First-principles data

Al_Zr near the a-ZrO₂/a-Al₂O₃ interface (interface 1, depth 1.3 Å into a-ZrO₂, 7 oxygen neighbors) was studied in DFT-HSE06 (remark: one site in one model; a metastable level; not converged with the cell's size; this method missed its lab check), where its Fermi level above the amorphous ZrO₂ VBM at which charge states 0 and -1 have equal formation energy equals 1.03 eV, its E_CBM(a-ZrO₂) − ε(0/-1) equals 4.04 eV, its Fermi level above the amorphous Al₂O₃ VBM at which charge states 0 and -1 have equal formation energy equals 1.07 eV and its E_CBM(a-Al₂O₃) − ε(0/-1) equals 4.37 eV. O vacancy near the amorphous ZrO₂/amorphous SiO₂ interface (interface 2, depth 1.3 Å into a-ZrO₂, 3 zirconium neighbors) was studied in DFT-r2SCAN (remark: one site in one model; a metastable level in HSE06; the glass itself may hold the carrier; the same calculation in HSE06 missed its lab check), where its Fermi level above the amorphous ZrO₂ VBM at which charge states +1 and 0 have equal formation energy equals 3.06 eV.